First-principles data

Within vdW-DF3-opt1, Zr5Mg4 (space group I4/mmm) is found to have an electronic DOS in a window of about ±0.2 eV centered on the Fermi energy of 1.083 states/eV per atom.
Within r2SCAN, CuMgBa (space group P4/nmm) is found to have a volume per atom of 30.4 Å³/atom.
A neutral vacant Se site (Va_Se) in Zn2CdSeTe2 (space group C222) (24-site supercell) was studied in PBEsol, where its electronic DOS in a window of about ±0.4 eV centered on the Fermi energy equals 0.119 states/eV per atom.
Au substituting for Zn in chalcopyrite ZnSnAs2 (space group I-42d) (1 in 8) was studied in PET-OMAD-S (machine-learned potential), where its substitution energy E_sub equals 0.92 eV.
A neutral Te-on-Cd antisite defect (Te_Cd) (site 2 of 6) in Cd6S2SeTe3 (space group P3m1) (36-atom supercell, referenced to the pure elements) was studied in PBEsol, where its defect formation enthalpy ΔH_f equals 2.56 eV.
Mn5Si3-type Zr5Si3 (space group P6_3/mcm) was studied in r2SCAN, where its a-axis length equals 7.992 Å and its lattice constant c equals 5.578 Å. Measurements on Zr5Si3 (P63/mcm) find a = 7.885 Å (hexagonal).
Within vdW-DF2, a neutral vacant Cl site (Va_Cl) in a sheet of LuHCl (24-site supercell) (remark: doubtful) is found to have a vacuum work function of 4.11 eV.
Mg2Ge2PSb2As (space group C2) was studied in PET-OMat-S (machine-learned potential), where its volume per atom equals 27.9 Å³/atom.